First-principles data

1. K2ScTlCl6 (#146), R3 ordered phase, 20% dissimilar pairs: hybrid DFT (HSE06) enthalpy of formation -1.99 eV/atom
2. NpAlGa (#191), P6/mmm ordered phase, 20% dissimilar pairs: DFT-PBEsol lattice constant a 4.739 Å, length of lattice vector c 11.10 Å, crystal density 10.28 g/cm^3, mean nearest-neighbour distance 2.729 Å